DFT results

A Si atom (in C6H18N3Si; bonded to 3 N, and to Co of the surface) of reacted SiH(NMe2)3 (split into C6H18N3Si (on Co and Si) and H (on Co)) on adsorbate-free CoSi2(111) cut to expose an intact Si-Co-Si sandwich layer (coverage = 0.91/nm2) was studied in r2SCAN ΔSCF on r2SCAN+rVV10 geometries (remark: not checked against measurements; other products may be lower), where its core-level Si 2p3/2 binding-energy shift (relative to Si bonded to H and 3 N in gaseous SiH(NMe2)3, after adding the adsorbate-free surface's work function) equals 0.48 eV, its initial-state part of the Si 2p3/2 shift (relative to Si bonded to H and 3 N in gaseous SiH(NMe2)3, after adding the adsorbate-free surface's work function) equals 3.09 eV and its final-state (screening) part of the Si 2p3/2 shift (relative to Si bonded to H and 3 N in gaseous SiH(NMe2)3, after adding the adsorbate-free surface's work function) equals -2.61 eV. A Si atom (in Cl4Si2; bonded to Cl and Si, and to 2 O of the surface) of the adsorbed product of the step O-H* + O-Si(SiCl3)Cl2* → (O)2Si(SiCl3)Cl* + HCl (earlier: Si2Cl6 binds at O-H and loses Cl as HCl; SiCl3 = trichlorosilyl) on amorphous InGaZnO4 with 6.9 OH groups/nm² (coverage = 0.86/nm2) was studied in HSE06 ΔSCF on r2SCAN+rVV10 geometries (remark: not checked against measurements; one small patch, and a learned potential made the glass; the surface is metastable, as it has a lower form; the product may have lower forms), where its core-level Si 2p3/2 binding-energy shift (relative to Si bonded to 3 Cl and Si in gaseous Si2Cl6) equals -2.48 eV.